Simulation summary

r2SCAN+rVV10 gives GeSc<sub>2</sub>Te<sub>4</sub> (R3m) a lowest zone-center optical phonon frequency (negative if imaginary) of 29.19 cm⁻¹. DD-RSH-CAM predicts that AlBN<sub>2</sub> (Pmn2<sub>1</sub>) (at 12 GPa) has a theoretical electronic band gap of 6.52 eV. HSE06 predicts that Sc<sub>3</sub>GaAl<sub>3</sub>Ge<sub>2</sub> (P-62m) has a theoretical electronic band gap of 0.00 eV. HSE06 gives Ca<sub>2</sub>PtPd (P4/mmm) a C<sub>13</sub> of 49.07 GPa, a C<sub>33</sub> of 77.31 GPa, a C<sub>44</sub> of 26.96 GPa, a ν (Hill average) of 0.319, a polycrystalline longitudinal elastic wave velocity v<sub>l</sub> of 3.665 km s⁻¹ and an isotropic aggregate V<sub>S</sub> of 1.888 km s⁻¹. PET-OMat-S (machine-learned potential) gives SrRu<sub>2</sub>GeAs (I4mm) ((001) plane strained biaxially by +2%) (remark: without LO-TO splitting) a top zone-centre optical mode of 253 cm⁻¹. r2SCAN predicts that ordered AlP<sub>0.75</sub>As<sub>0.25</sub> (I-42m) (-1.2% strain applied along the [001] axis) has a lowest zone-center optical phonon frequency (negative if imaginary) of 136.4 cm⁻¹, a κ<sub>l</sub>,avg (300 K) of 51.03 W/m-K, a κ<sub>lat</sub> ⊥ c at 300 K of 52.66 W/m-K, a lattice thermal conductivity κ<sub>L</sub> along c at 300 K of 47.78 W/m-K and an average κ<sub>L</sub> at 300 K (isotopically pure) of 51.03 W/m-K. PBEsol predicts that tetragonal KN3 (I4/mcm) (-1% uniaxial strain along [100]) has a total energy per atom referenced to zero strain of 0.200 meV/atom and a uniaxial stress (tension positive) of -0.397 GPa. optPBE-vdW predicts that ScAg<sub>2</sub>Si<sub>2</sub> (I4/mmm) has a lowest zone-center optical phonon frequency (negative if imaginary) of 67.53 cm⁻¹. r2SCAN predicts that CdIrNiPb (F-43m) has a formation energy per atom of 0.29 eV atom⁻¹. PBEsol gives Sc<sub>3</sub>PS<sub>2</sub> (Immm) a volume of 17.4 Å³ per atom. PBEsol predicts that Pb2ZrTaO6 (R3m) has a formation energy per atom of -2.31 eV atom⁻¹. rVV10 predicts that Zr2TiS2Se4 (P3m1) has a volume of 23.9 Å³ per atom. r2SCAN gives In<sub>4</sub>NPAs<sub>2</sub> (P3m1) ((10-10) plane strained biaxially by +3%) a unit cell dimension c of 13.87 Å, a density of 5.386 g/cm3, a mean nearest-neighbour distance of 2.448 Å, a minimum first-shell coordination distance d<sub>min</sub> of In of 2.188 Å, a longest center-to-vertex distance in the In coordination polyhedron of 2.712 Å and a strain perpendicular to the (10-10) plane of -2.463 %. r2SCAN gives MgPbSe<sub>2</sub> (P-3m1) a theoretical E<sub>g</sub>^dir of 1.318 eV. HSE06+BSE gives BaSrScSbO<sub>6</sub> (Cm) an index of refraction n at a wavelength of 589 nm accounting for electron-hole attraction of 2.108. PET-OMat-S (machine-learned potential) gives ordered In<sub>0.75</sub>Ga<sub>0.25</sub>Sb (P-4m2) a formation energy per atom of -0.11 eV atom⁻¹.